Na<sub>6</sub>Be<sub>3</sub>(BO<sub>3</sub>)<sub>4</sub> (R3c, rhombohedral) by DFT-r2SCAN -> minimum principal piezoelectric strain coefficient for a field along the polar axis 0.0 pC/N, maximum thickness-shear mode (TSM) coupling k² 0.6 %, max. clamped-film piezoelectric constant e31,f 0.12 C m⁻², maximum piezoelectric energy-harvesting FOM (e<sub>31</sub>,f)²/(ε_0ε_r) 0.3 GPa
Ba<sub>7</sub>HfTi<sub>6</sub>O<sub>21</sub> (R3, rhombohedral) by DFT-r2SCAN -> minimum principal piezoelectric strain coefficient for a field along the polar axis 5.2 pC/N, maximum thickness-shear mode (TSM) coupling k² 64.3 %, max. clamped-film piezoelectric constant e31,f 8.04 C m⁻², maximum piezoelectric energy-harvesting FOM (e<sub>31</sub>,f)²/(ε_0ε_r) 69.0 GPa